Compound, Case, Functional, Remark, "W 4f7/2 binding energy (referenced to the Fermi level, calibrated to one measured line) [eV]", W 4f7/2 CLS relative to the substrate component [eV]
bare W(110) surface, "surface W atom (bonded to 10 W, and to 2 C and Ru of the adsorbate; 0.1 Å below the adsorbate-free surface's top heavy atom; one of 2 alike) beside intact adsorbed tricarbonyl(1,3-cyclohexadiene)ruthenium, θ = 0.88 nm⁻²", RPBE ΔSCF on r²SCAN+rVV10 geometries, "its lab check passed, but had no case like this; partly dissociated, with a bond stretched by over 18%", 31.20, -0.20